calcium iodide (0001) covered by aluminum arsenide (110); r2SCAN+rVV10 with HSE06 band edges; valence band offset ΔEv (positive if lower in CaI2): 1.35 eV; conduction band offset ΔEc (positive if lower in CaI2): -0.953 eV
TcP3(100) covered by gallium fluoride (01-12); r2SCAN+rVV10 with HSE06 band edges; valence band offset ΔEv (positive if lower in TcP3): -5.35 eV; conduction band offset ΔEc (positive if lower in TcP3): 1.46 eV
Pnma LaAsTe(100) on R-3 MgTiO3(0001), fit 2; r2SCAN+rVV10 with HSE06 band edges; valence band offset ΔEv (positive if lower in MgTiO3): 4.54 eV; conduction band offset ΔEc (positive if lower in MgTiO3): -0.269 eV
Pnma CaSnO3(010) on P-4m2 AlInAs2(100) [zincblende (110)], fit 3; r2SCAN+rVV10 with HSE06 band edges; valence band offset ΔEv (positive if lower in AlInAs2): -2.97 eV; conduction band offset ΔEc (positive if lower in AlInAs2): -0.157 eV
hexagonal molybdenum disulfide (0001) covered by beryllium oxide (0001)B, fit 2; r2SCAN+rVV10 with HSE06 band edges; valence band offset ΔEv (positive if lower in MoS2): -1.90 eV; conduction band offset ΔEc (positive if lower in MoS2): 6.24 eV
R-3m RbSmSe2(10-14) on P63mc BeO(11-20); r2SCAN+rVV10 with HSE06 band edges (remark: 4f levels left out); valence band offset ΔEv (positive if lower in BeO): 3.39 eV; conduction band offset ΔEc (positive if lower in BeO): -3.69 eV
Pnma SrCaGe(001) on I4/mmm Dy2O2Te(102); r2SCAN+rVV10 with HSE06 band edges (remark: 4f levels left out); valence band offset ΔEv (positive if lower in Dy2O2Te): 1.52 eV; conduction band offset ΔEc (positive if lower in Dy2O2Te): 0.712 eV
indium phosphide (100) covered by zinc phosphide (001); r2SCAN+rVV10 with HSE06 band edges; valence band offset ΔEv (positive if lower in InP): 0.469 eV; conduction band offset ΔEc (positive if lower in InP): 0.258 eV
gallium arsenide (100) covered by barium orthostannate (001); r2SCAN+rVV10 with HSE06 band edges; valence band offset ΔEv (positive if lower in GaAs): -3.04 eV; conduction band offset ΔEc (positive if lower in GaAs): 0.0773 eV
Ca4Sb2O(001) covered by YNiSb(100); r2SCAN+rVV10 with HSE06 band edges; valence band offset ΔEv (positive if lower in Ca4Sb2O): 1.01 eV; conduction band offset ΔEc (positive if lower in Ca4Sb2O): 0.0507 eV
silver aluminum selenide (101) covered by barium bismuthate (111); r2SCAN+rVV10 with HSE06 band edges; valence band offset ΔEv (positive if lower in AgAlSe2): -0.157 eV; conduction band offset ΔEc (positive if lower in AgAlSe2): -1.88 eV
R-3m LiCoO2(0001) on P63/mmc LiNbO2(0001); r2SCAN+rVV10 with HSE06 band edges; valence band offset ΔEv (positive if lower in LiNbO2): -2.72 eV; conduction band offset ΔEc (positive if lower in LiNbO2): -0.824 eV
zirconium diselenide (0001) covered by cesium fluoride (110); r2SCAN+rVV10 with HSE06 band edges; valence band offset ΔEv (positive if lower in ZrSe2): -1.26 eV; conduction band offset ΔEc (positive if lower in ZrSe2): 5.24 eV
zinc selenide (110) covered by LiRhO2(10-14); r2SCAN+rVV10 with HSE06 band edges; valence band offset ΔEv (positive if lower in ZnSe): -0.0793 eV; conduction band offset ΔEc (positive if lower in ZnSe): 0.962 eV
scandium oxide (110) covered by boron arsenide (110); r2SCAN+rVV10 with HSE06 band edges; valence band offset ΔEv (positive if lower in Sc2O3): 4.29 eV; conduction band offset ΔEc (positive if lower in Sc2O3): 0.359 eV
barium metasilicate (001) covered by InGaN2(010) [wurtzite (10-10)], fit 2; r2SCAN+rVV10 with HSE06 band edges; valence band offset ΔEv (positive if lower in BaSiO3): 2.19 eV; conduction band offset ΔEc (positive if lower in BaSiO3): -2.68 eV